Calculations on MgTiAuIn in P4mm, No. 99 with r2SCAN yield a magnetization M of 0.00 μ_B/atom.